Calculated properties

Formula  Symmetry  System  Theory  Result
CaCd2Zn3O6  P3m1  -  PET-OMat-S (machine-learned potential)  lowest optical phonon at the zone centre (negative if imaginary) 17.42 cm⁻¹
LiCu2  P-3m1  in the unit cell of LiAg2  PBEsol  lowest optical phonon at the zone centre (negative if imaginary) 91.08 cm⁻¹
rock-salt yttrium mononitride  Fm-3m  +0.8% uniaxial strain parallel to [110]  PET-OMat-S+D3(BJ) (machine-learned potential)  lowest optical phonon at the zone centre (negative if imaginary) 174.8 cm⁻¹
Ge3SSeTe  P3m1  -  LDA  lowest optical phonon at the zone centre (negative if imaginary) 63.37 cm⁻¹
pyrite-type gold diantimonide  -  -  LDA  lowest optical phonon at the zone centre (negative if imaginary) 41.89 cm⁻¹
Na3LiI4  R-3m  -  PET-MAD-S 1.6 (machine-learned potential)  lowest optical phonon at the zone centre (negative if imaginary) 36.04 cm⁻¹
ordered SnBr0.5I1.5  P3m1  -  PBE+D3(BJ)  lowest optical phonon at the zone centre (negative if imaginary) 15.65 cm⁻¹; mean electronic relative permittivity 6.490; long-wavelength refractive index (mean over directions) 2.548
1T-tantalum diselenide  -  -1.5% equibiaxial strain in (0001)  rev-vdW-DF2  lowest optical phonon at the zone centre (negative if imaginary) 152.9 cm⁻¹